Computed values

At the r2SCAN level, La2FeRuSi2 [P-4m2] shows a mean atomic volume of 20.9 Å3/atom.
At the r2SCAN+rVV10 level, WF6 [Pnma] shows a calculated electronic band gap of 5.56 eV.
According to HSE06, Cs1 F6 Hf1 Li1 [P-31c] has a calculated electronic band gap of 9.12 eV.
According to r2SCAN, Ag1 Ba5 Pt2 [I4/mcm] has a L* value of 73, a colour parameter a* of -3, a b* (CIELAB color) of 14 and a colour coordinate C* (CIELAB) of 14.